| Formula | Symmetry | Functional | Mean Bader basin volume (Rb) [Å³] | Mean Bader basin volume (Na) [Å³] | Mean Bader basin volume (V) [Å³] | Mean Bader basin volume (Se) [Å³] |
|---|---|---|---|---|---|---|
| Rb2NaVSe4 | Fddd | r2SCAN+rVV10 | 30.2 | 10.2 | 10.8 | 45.0 |